Calculated properties

When Co on Si's site in diamond cubic Si (Fd-3m) (charge -1, spin 1, about Cs symmetry, nucleus: Si with 1 Co at 2.31 Å and 3 Si at 2.34 to 2.35 Å, 2.31 Å from the atom with the most spin) is calculated with HSE06 (remark: the isotropic part lacks core polarization), the Fermi-contact hyperfine coupling a for silicon-29 is -11.5 MHz and the silicon-29 dipolar hyperfine coupling constant (A∥ − A_iso)/2 is -2.33 MHz.